First-principles data

Within GGA-PBE, WN in P63/mmc is found to have a mean density of states in a window of roughly ±0.2 eV centred on EF of 0.318 states/eV per atom.

BiK2SbO6 in R3 (-4.5% biaxial strain in (10-10), no Poisson relaxation) was studied in GGA-PBEsol, where its energy relative to the unstrained structure equals 33.17 meV per atom and its mean in-plane stress (negative in compression) equals -7.880 GPa.

Within HSEsol, an ultrathin sheet of BiSbSe3 (under an in-plane biaxial strain of +1%) is found to have a calculated energy gap of 0.9 eV.

Within rSCAN, an ultrathin sheet of tin dioxide (SnO2) (uniaxially strained in-plane by +2%, normal to a shortest lattice vector) is found to have an electron affinity (EA) of 5.5 eV.

Pt6STe5 in Cm (shear strain of +1.8% between the [100] and [010] directions) was studied in PET-OMat-S (machine-learned potential), where its energy relative to the unstrained structure equals 0.712 meV per atom and its tangential stress equals 0.566 GPa.

Within PBE+D3(BJ), SnZrSe4 in P2/m (under biaxial strain of -3% in the (100) plane) is found to have an energy relative to the unstrained structure of 15.05 meV per atom and a mean in-plane stress (negative in compression) of -3.206 GPa.

Within r2SCAN meta-GGA, Sn2GeC in P-4m2 (remark: without LO-TO splitting) is found to have a highest optical phonon frequency at Γ of 479 cm^-1.

Ni4Cr4Nb5Ge in I4/mcm was studied in GGA-PBE, where its total magnetic moment per atom equals 0.0 μB per atom.

InGaAs2 in P3m1 (-1% biaxial strain in the (0001) plane) was studied in PET-OMat-S (machine-learned potential), where its lowest optical-branch frequency at the BZ center (negative for an imaginary mode) equals 44.09 cm^-1.

hafnium titanate (HfTiO4) in Pmn21 (shear strain of +2.25% between the [001] and [010] directions) was studied in GGA-PBE, where its energy relative to the unstrained structure equals 0.512 meV per atom and its tangential stress equals 0.371 GPa.

AlScN2 in R3m (under biaxial strain of -0.75% in the (10-10) plane) was studied in mBJ (remark: doubtful: the k-points may have missed a band edge, or a crossing of bands), where its hole conductivity effective mass (directional harmonic mean) equals 2.442 m_0.

Within r2SCAN meta-GGA, MoV2WO10 in P-4 (-1% uniaxial deformation along [100]) is found to have a volume of 13 Å^3/atom.